DFT results

LiAlP2S6, Te substituting for P in a sheet, 1 in 8
functional: DFT-HSE06
remark: doubtful: it includes the strain energy of another functional's geometry
substitution energy: 3.47 eV

CsCl-type PdIn, Ru-for-In substitution (Ru_In), on 1 of 16 sublattice sites
functional: DFT-HSE06
substitution energy: 2.42 eV

TeO2 (C2/c, no. 15), Se-for-Te substitution (Se_Te), on 1 of 8 sublattice sites
functional: r2SCAN+rVV10
substitution energy: 1.37 eV

CsRbMgSn (Amm2, no. 38), P-for-Sn substitution (P_Sn) (site 1 of 2), on 1 of 8 sublattice sites
functional: DFT-HSE06
remark: doubtful: it includes the strain energy of another functional's geometry
substitution energy: -0.39 eV

zinc-blende InSb, Rh-for-In substitution (Rh_In), on 1 of 16 sublattice sites
functional: SOGGA11
remark: doubtful
substitution energy: 0.61 eV

MoSi2-type Ti2Pd (I4/mmm), Re substituting for Pd, 1 in 9
functional: r2SCAN+SOC
remark: doubtful: it includes the strain energy of another functional's geometry
substitution energy: 0.53 eV

NbPd6Cu (P4/mmm, no. 123), Fe-for-Cu substitution (Fe_Cu), on 1 of 4 sublattice sites
functional: SevenNet-l3i5 (machine-learned potential)
substitution energy: 0.25 eV

perovskite YGaO3, Zn-for-Ga substitution (Zn_Ga), on 1 of 8 sublattice sites
functional: DFT-PBEsol
substitution energy: 2.99 eV